Calculated properties

Task: estimate the DFT (r2SCAN) result for the (110) face of potassium palladium cobalt sulfide (K2Pd2CoS4) (Fmmm, no. 69) (10.5 Å film).
Answer: mean nearest-neighbour distance 2.471 Å, film thickness (nucleus to nucleus) 8.798 Å and shortest interatomic contact 2.192 Å

Q: What does DFT (r2SCAN) give for the (11-20) surface of SrCu3 (P63/mmc) (10.4 Å film)?
A: The mean nearest-neighbour distance is 2.545 Å, the film thickness (nucleus to nucleus) is 8.723 Å and the shortest interatomic contact is 2.384 Å.

Q: What does DFT (r2SCAN) give for intermetallic IrAl3 (100) (P42/mnm, no. 136) (16.3 Å film)?
A: The mean nearest-neighbour distance is 2.439 Å, the film thickness (nucleus to nucleus) is 14.82 Å and the shortest interatomic contact is 2.362 Å.

Task: estimate the DFT (r2SCAN) result for the (100) surface of Fe2Ir (C2/m) (8.3 Å film).
Answer: mean nearest-neighbour distance 2.487 Å, film thickness (nucleus to nucleus) 7.244 Å and shortest interatomic contact 2.409 Å

Task: estimate the hybrid DFT (HSE06) result for BaAs2Te2Se6 (110) (P-1, no. 2) (13.0 Å film).
Answer: mean nearest-neighbour distance 2.522 Å, film thickness (nucleus to nucleus) 11.79 Å and shortest interatomic contact 2.362 Å

Task: estimate the DFT (r2SCAN) result for L21 MnRh2Al (110) (6.3 Å film).
Answer: mean nearest-neighbour distance 2.549 Å, film thickness (nucleus to nucleus) 4.436 Å and shortest interatomic contact 2.505 Å

Task: estimate the DFT (PBEsol) result for a (10-10) slab of intermetallic CoSn (about 10 Å thick, with Si for the outermost Sn).
Answer: mean nearest-neighbour distance 2.431 Å, thickness between the outermost atoms 7.342 Å and nearest-neighbour separation between a substitutional atom and the host film 2.303 Å

Task: estimate the hybrid DFT (HSE06) result for BeCN2 (100) (I-4m2, no. 119) (11.8 Å film).
Answer: mean nearest-neighbour distance 1.333 Å, film thickness (nucleus to nucleus) 10.83 Å and shortest interatomic contact 1.171 Å

Task: estimate the hybrid DFT (HSE06) result for Ga2Si2O7 (010) (P21/c, no. 14) (14.1 Å film).
Answer: mean nearest-neighbour distance 1.667 Å, film thickness (nucleus to nucleus) 13.30 Å and shortest interatomic contact 1.578 Å

Task: estimate the DFT (PBEsol) result for the (100) surface of TiMnSb (P4/nmm) (8.1 Å film).
Answer: mean nearest-neighbour distance 2.410 Å, film thickness (nucleus to nucleus) 6.455 Å and shortest interatomic contact 2.310 Å

Q: What does DFT (r2SCAN) give for the (10-10) face of scandium platinum telluride (Sc6PtTe2) (P-62m, no. 189) (13.4 Å film)?
A: The mean nearest-neighbour distance is 2.813 Å, the film thickness (nucleus to nucleus) is 11.34 Å and the shortest interatomic contact is 2.605 Å.

Q: What does DFT (r2SCAN) give for LaCoBN (100) (P4/nmm, no. 129) (16.6 Å film)?
A: The mean nearest-neighbour distance is 1.884 Å, the film thickness (nucleus to nucleus) is 14.83 Å and the shortest interatomic contact is 1.395 Å.

Task: estimate the DFT (r2SCAN) result for intermetallic BaSrIrGa (11-20) (R3m, no. 160) (6.5 Å film).
Answer: mean nearest-neighbour distance 2.758 Å, film thickness (nucleus to nucleus) 5.224 Å and shortest interatomic contact 2.411 Å

Task: estimate the DFT (r2SCAN) result for intermetallic Ta2Co (100) (I4/mcm, no. 140) (6.1 Å film).
Answer: mean nearest-neighbour distance 2.470 Å, film thickness (nucleus to nucleus) 4.524 Å and shortest interatomic contact 2.397 Å

Task: estimate the DFT (r2SCAN) result for the (010) surface of Mn2Co3Al (Cmmm) (11.9 Å film).
Answer: mean nearest-neighbour distance 2.440 Å, film thickness (nucleus to nucleus) 10.16 Å and shortest interatomic contact 2.419 Å

Q: What does DFT (PBEsol) give for intermetallic EuCdSn (10-10) (P63mc, no. 186) (4.2 Å film)?
A: The mean nearest-neighbour distance is 2.975 Å, the film thickness (nucleus to nucleus) is 2.676 Å and the shortest interatomic contact is 2.777 Å.

Q: What does hybrid DFT (HSE06) give for the (100) face of strontium cadmium arsenide (Sr2CdAs2) (Cmc21, no. 36) (8.8 Å film)?
A: The mean nearest-neighbour distance is 2.810 Å, the film thickness (nucleus to nucleus) is 7.144 Å and the shortest interatomic contact is 2.622 Å.

Q: What does DFT (r2SCAN) give for intermetallic IrRh3 (110) (Pmmm, no. 47) (8.8 Å film)?
A: The mean nearest-neighbour distance is 2.652 Å, the film thickness (nucleus to nucleus) is 6.551 Å and the shortest interatomic contact is 2.636 Å.

Task: estimate the hybrid DFT (HSE06) result for CoAsO4 (110) (Imma, no. 74) (8.0 Å film).
Answer: mean nearest-neighbour distance 1.792 Å, film thickness (nucleus to nucleus) 6.344 Å and shortest interatomic contact 1.712 Å

Q: What does r²SCAN+D3(BJ) give for a 2D sheet of GaCl (gallium monochloride) (C2/m, no. 12) (1 layer)?
A: The mean nearest-neighbour distance is 2.404 Å, the thickness between the outermost atoms is 3.422 Å, the length of lattice vector a is 4.604 Å and the b lattice parameter is 8.438 Å.

Task: estimate the DFT (r2SCAN) result for intermetallic Ti4Fe (100) (I4/m, no. 87) (7.1 Å film).
Answer: mean nearest-neighbour distance 2.466 Å, film thickness (nucleus to nucleus) 6.217 Å and shortest interatomic contact 2.388 Å

Task: estimate the hybrid DFT (HSE06) result for the (100) face of scandium aluminum nitride (Sc6AlN7) (C2/m, no. 12) (9.8 Å film).
Answer: mean nearest-neighbour distance 2.076 Å, film thickness (nucleus to nucleus) 9.203 Å and shortest interatomic contact 1.917 Å

Task: estimate the DFT (PBEsol) result for intermetallic VCo5 (100) (Cmmm, no. 65) (8.7 Å film) (remark: doubtful).
Answer: mean nearest-neighbour distance 2.403 Å, film thickness (nucleus to nucleus) 6.921 Å and shortest interatomic contact 2.369 Å

Q: What does DFT (r2SCAN) give for the (10-10) surface of Ga5AlN3As3 (P31m) (10.7 Å film)?
A: The mean nearest-neighbour distance is 2.043 Å, the film thickness (nucleus to nucleus) is 10.21 Å and the shortest interatomic contact is 1.865 Å.

Task: estimate the DFT (r2SCAN) result for intermetallic YMnAu4 (110) (P4/mmm, no. 123) (7.5 Å film).
Answer: mean nearest-neighbour distance 2.841 Å, film thickness (nucleus to nucleus) 5.363 Å and shortest interatomic contact 2.756 Å

Q: What does hybrid DFT (HSE06) give for the (11-20) surface of BaCaS2 (P63/mmc) (6.2 Å film)?
A: The mean nearest-neighbour distance is 2.795 Å, the film thickness (nucleus to nucleus) is 4.521 Å and the shortest interatomic contact is 2.698 Å.

Q: What does DFT (PBEsol) give for intermetallic CoPtNi2 (100) (I4/mmm, no. 139) (3.6 Å film)?
A: The mean nearest-neighbour distance is 2.419 Å, the film thickness (nucleus to nucleus) is 1.924 Å and the shortest interatomic contact is 2.401 Å.

Q: What does DFT (r2SCAN) give for the (010) surface of Y2PdCuAl4 (Amm2) (4.2 Å film)?
A: The mean nearest-neighbour distance is 2.644 Å, the film thickness (nucleus to nucleus) is 2.204 Å and the shortest interatomic contact is 2.527 Å.

Task: estimate the DFT (r2SCAN) result for the (11-20) face of lithium barium phosphide (LiBaP) (P-6m2, no. 187) (4.4 Å film).
Answer: mean nearest-neighbour distance 2.607 Å, film thickness (nucleus to nucleus) 2.615 Å and shortest interatomic contact 2.317 Å

Task: estimate the DFT (r2SCAN) result for the (100) face of calcium nickel phosphide (CaNi2P4) (Fddd, no. 70) (3.8 Å film).
Answer: mean nearest-neighbour distance 2.263 Å, film thickness (nucleus to nucleus) 3.052 Å and shortest interatomic contact 2.129 Å

Q: What does DFT (PBEsol) give for the (010) surface of CeNbO4 (C2/c) (16.8 Å film)?
A: The mean nearest-neighbour distance is 1.960 Å, the film thickness (nucleus to nucleus) is 15.95 Å and the shortest interatomic contact is 1.823 Å.

Q: What does DFT (r2SCAN) give for intermetallic CaPt2Ga2 (100) (P4/nmm, no. 129) (4.1 Å film)?
A: The mean nearest-neighbour distance is 2.551 Å, the film thickness (nucleus to nucleus) is 2.745 Å and the shortest interatomic contact is 2.459 Å.